First-principles data

Compound & System & Theory & Remark & Result \\
\hline
dissociation of adsorbed cyclo[C(CC)CHCHCHCH] into cyclo[C(CC)CCHCHCH]* and H* on Al/Ru-terminated RuAl(110) & - & rev-vdW-DF2 & this method missed its lab check & activation energy from the adsorbed reactant 0.57 eV \\
reaction Ru(cymene)(chd)* → Ru(cymene)* + chd* on Ru(10-15) & chd: 1,3-cyclohexadiene, cymene: p-cymene & rev-vdW-DF2 & this method missed its lab check; an adsorbate's ring lies on the surface, and has nearly left its metal & activation energy from the adsorbed reactant 0.48 eV \\
dissociation of adsorbed HCOOH into adsorbed HCOO and H on Mo(110) at an EtCp precoverage of 2.3 nm⁻² & in-plane cell area 1.75 nm² & rev-vdW-DF2 & this method missed its lab check on clean surfaces' barriers & activation energy from the adsorbed reactant 0.39 eV; reverse activation barrier from the separately adsorbed products 1.68 eV \\
the reaction Si3H8* → SiH3SiHSiH3* + H* on Si-terminated tetragonal WSi2(112) precovered with 14.5 Si per nm² & 1.24 nm² cell & RPBE//rev-vdW-DF2 & the surface itself rearranges; the layer rearranges into a lower form than its reference; an adsorbed state may be short-lived; the search may have missed a lower arrangement of the layer; the reactant is unbound in this method, so this means little & activation energy from the adsorbed reactant 0.46 eV \\
reaction Ir(MeCp)(cod)* → Ir(cod)* + (MeCp)* on Ir(111) precovered with 5.6 CO per nm² & 1.61 nm² cell, cod: 1,5-cyclooctadiene & optB88-vdW//rev-vdW-DF2 & the same calculation in rev-vdW-DF2 missed its lab check on clean surfaces' barriers; DFT didn't follow the whole path & activation energy from the adsorbed reactant 1.20 eV; E$_{TS}$ − E(gas-phase reactant) -0.16 eV \\
the reaction CCHCHCHC* → CCHCHCC* + H* on Al-terminated D023-ZrAl3(110) & - & RPBE//rev-vdW-DF2 & - & activation energy from the adsorbed reactant 1.18 eV \\
splitting of surface-bound N$_{2}$H$_{4}$ into 2 surface-bound NH$_{2}$ fragments on the (111) face of rhodium already carrying 9.9 CO per square nanometer & in-plane cell area 1.01 nm² & rev-vdW-DF2 & this method missed its lab check on clean surfaces' barriers & activation energy from the adsorbed reactant 1.32 eV; reverse activation barrier from the separately adsorbed products 1.42 eV; ΔΔE_TS (covered − clean, each vs. gas phase) 0.41 eV \\
reaction AlH(EtCp)* → Al(EtCp)* + H* on Al-terminated NiAl(100) & - & optB88-vdW//rev-vdW-DF2 & the same calculation in rev-vdW-DF2 missed its lab check; an adsorbate's ring lies on the surface, and has nearly left its metal & activation energy from the adsorbed reactant 0.67 eV \\
elementary step SiH$_{3}$CH$_{3}$* → CH$_{3}$* + SiH$_{3}$* over Mo/Si-terminated MoSi$_{2}$(110) (tetragonal phase) & - & r²SCAN+rVV10//rev-vdW-DF2 & the same calculation in rev-vdW-DF2 missed its lab check & activation energy from the adsorbed reactant 1.20 eV; E$_{TS}$ − E(gas-phase reactant) -0.27 eV \\
the reaction RuCl2(CO)3* → RuCl(CO)3* + Cl* on Ru/Si-terminated CsCl-type RuSi(110) precovered with 10.3 H per nm² & 0.97 nm² cell & r²SCAN+rVV10//rev-vdW-DF2 & the same calculation in rev-vdW-DF2 missed its lab check on clean surfaces' barriers & activation energy from the adsorbed reactant 0.52 eV; E$_{TS}$ − E(gas-phase reactant) -2.13 eV; ΔΔE_TS (covered − clean, each vs. gas phase) 0.97 eV \\
cleavage of SiH$_{3}$Cl* into SiH$_{3}$* and Cl* on the (100) face of Co/Si-terminated CoSi predosed with 0.6 iPr-dad per square nanometre & 1.56 nm² cell, iPr-dad: 1,4-diisopropyl-1,4-diazabutadiene & r²SCAN+rVV10//rev-vdW-DF2 & the same calculation in rev-vdW-DF2 missed its lab check on clean surfaces' barriers; it may split as it lands; the slab's lower magnetic state isn't used & activation energy from the adsorbed reactant 0.34 eV \\
reaction Al(CH3CH(CH2)CH3)* → Al* + CH3CH(CH2)CH3* on Al/Cu-terminated θ-CuAl2(101) & - & RPBE//rev-vdW-DF2 & - & activation energy from the adsorbed reactant 0.97 eV \\
the reaction N2H4* → 2 NH2* on Pt(111) & - & optB88-vdW//rev-vdW-DF2 & the same calculation in rev-vdW-DF2 missed its lab check; only an estimate, as no saddle converged & activation energy from the adsorbed reactant 0.59 eV; E$_{TS}$ − E(gas-phase reactant) -0.93 eV \\
surface reaction SiH$_{2}$I(a) → SiH$_{2}$(a) + I(a) on the Si termination of HfSi(210) (unit cell axes b < c < a) & - & optB88-vdW//rev-vdW-DF2 & the same calculation in rev-vdW-DF2 missed its lab check & activation energy from the adsorbed reactant 0.00 eV \\
Hf(NH$_{3}$)Cl$_{3}$(ad) → Hf(HCl)(NH$_{2}$)Cl$_{2}$(ad) on HfN(100) (Hf/N-terminated) & - & r²SCAN+rVV10//rev-vdW-DF2 & the same calculation in rev-vdW-DF2 missed its lab check & activation energy from the adsorbed reactant 1.71 eV \\
dissociation of adsorbed cyclo[CH(SiH$_{2}$)CHCHCHCH] into cyclo[CH(SiH)CHCHCHCH]* and H* on Si/Ti-terminated Ti$_{5}$Si$_{3}$(0001) & - & r²SCAN+rVV10//rev-vdW-DF2 & the same calculation in rev-vdW-DF2 missed its lab check; run without spin, with rev-vdW-DF2's change with spin added; the program warned about an electronic state; the barrier may be too low, as DFT didn't follow the whole path & activation energy from the adsorbed reactant 0.78 eV \\
the reaction Al(CH3)Cl* → Al(CH3)* + Cl* on Al-terminated Ni2Al3(10-11) & - & RPBE//rev-vdW-DF2 & - & activation energy from the adsorbed reactant 0.02 eV \\
the reaction cyclo[CH(SiI2)CHCHCHCH]* → cyclo[CH(SiI)CHCHCHCH]* + I* on Si-terminated ZrSi2(021) (axes c < a < b) & - & r²SCAN+rVV10//rev-vdW-DF2 & the same calculation in rev-vdW-DF2 missed its lab check; the saddle is mainly another motion than the bond's breaking & activation energy from the adsorbed reactant 0.12 eV \\
the reaction Si3H8* → SiH3SiH2* + SiH3* on Si-terminated C54-TiSi2(111) precovered with 4.4 CH3CH(CH3)O per nm² & 1.36 nm² cell & optB88-vdW//rev-vdW-DF2 & the same calculation in rev-vdW-DF2 missed its lab check on clean surfaces' barriers; the surface itself rearranges; the layer rearranges into a lower form than its reference; an adsorbed state may be short-lived; it may split as it lands; the layer has a lower arrangement that the search missed; the saddle has no imaginary mode on a rigid slab; counts from the reactant's rearranged layer; the top may be too high, as its layer is in a higher form than the reactant's; the search may have missed a lower arrangement of the layer & activation energy from the adsorbed reactant 2.61 eV \\
reaction Co(tmeda)(C2H5)Cl* → Co(tmeda)(C2H4)Cl* + H* on Co(0001) & tmeda: tetramethylethylenediamine & RPBE//rev-vdW-DF2 & the barrier may be far too high, as the path may not begin at the reactant's lowest pose; further bonds break past the saddle & activation energy from the adsorbed reactant 2.00 eV \\
RhCl(CO)$_{2}$* ⟶ RhCl(CO)* + CO* on Al/Rh-terminated RhAl(110) with an Cl areal density of 5.9 atoms per nm² & in-plane cell area 1.01 nm² & RPBE//rev-vdW-DF2 & an adsorbed state may be short-lived & activation energy from the adsorbed reactant 0.65 eV \\
the reaction Si3H8* → SiH3SiH2SiH2* + H* on Si-terminated CoSi2(111) precovered with 3.4 acac per nm² & 1.49 nm² cell, acac: acetylacetonate & optB88-vdW//rev-vdW-DF2 & the same calculation in rev-vdW-DF2 missed its lab check on clean surfaces' barriers; the layer has a lower arrangement that the search missed & activation energy from the adsorbed reactant 1.48 eV; E$_{TS}$ − E(gas-phase reactant) 0.97 eV \\